Ag2PdY3(1 1 0) slab in P4/mmm, d_slab = 5.0 Å / optB88-vdW / calculated band gap: 0.00 eV
Ca8Sb5P in I-4, neutral Sb vacancy (site 2 of 2), 28-atom cell / r2SCAN / average nearest-neighbor outward relaxation at the defect site: 0.197 angstrom / maximum host-atom displacement: 0.300 angstrom
GaPt2Mg4Si(11-20) slab in P-6m2, d_slab = 4.3 Å / HSE06 / electron work function: 3.88 eV
CoLa2Ge2 in C2/m, yttrium-on-lanthanum substitution (11-fold site), 1 in every 12 substituted / AM05 (remark: doubtful: it includes the strain energy of another functional's geometry) / energy of substitution: 0.03 eV
RhCr in P4/mmm, palladium-on-rhodium substitution, 1 in every 16 substituted / LDA / mean density of states in a window of roughly ±0.4 eV centred on EF: 1.083 states/eV per atom
Ti5C3P2 in R-3m, neutral C vacancy (site 1 of 2), 40-atom cell, from the pure elements / PET-OMAD-S (machine-learned potential) / defect formation energy: 2.60 eV
Cu2ZnSnS4 in I-42m, Pb substituting for Cu, 1 in 10 / MS-PBEl (remark: doubtful: it includes the strain energy of another functional's geometry) / energy of substitution: 1.44 eV
HfPd3Al2 in P-3m1 / SevenNet-0 (machine-learned potential) / C44: 21.93 GPa / Poisson's ratio (Voigt–Reuss–Hill average): 0.433 / longitudinal acoustic velocity (polycrystalline average): 4.492 km/s / polycrystalline shear wave velocity: 1.541 km/s / ΘD (elastic): 206.9 K
AlPt2 in Pnma, gallium-on-platinum substitution (site 1 of 2), 1 in every 16 substituted / r2SCAN / a-axis lattice constant: 5.368 angstrom / unit-cell edge length b: 4.074 angstrom / unit cell dimension c: 8.029 angstrom / avg. dopant–NN distance (13 neighbors): 2.814 angstrom / relative change in volume per atom: 0.288 %
BiInPt2Hf2 in I-42d, neutral bismuth-on-hafnium antisite defect, cell size N_atoms = 24 / HSE06 / calculated width of the largest electronic gap close to EF: 0.875 eV / calculated energy separation between the highest filled and lowest empty states: 0.000 eV
Pb3Sn2SeTe4 in I4/mmm, (100) surface, 8.9 Å film / HSE06 / E_vac − E_VBM: 4.72 eV
TiCuAl in Imma, In substituting for Al, 1 in 12 / MACE-MPA-0 (machine-learned potential) / energy of substitution: 1.11 eV
Sn3Rh2RuMg3(10-10) slab in P-62m, d_slab = 13.0 Å / PBEsol / specific surface energy: 1.38 J/m2
germanium disulphide (GeS2) in I-42d, silicon-on-sulfur substitution, 1 in every 20 substituted / DD-r²SCANH / calculated width of the largest electronic gap close to EF: 2.435 eV / calculated energy separation between the highest filled and lowest empty states: 2.435 eV [experimental value: undoped GeS2 (phase not stated): band gap 3.4 eV]
V5Ti(1 0 0) slab in Cmmm, d_slab = 10.8 Å / LDA / electron work function: 4.89 eV
TiLiRb2Cl6 in P-3m1 / r2SCAN (remark: doubtful) / CBM effective mass: 4.44 m₀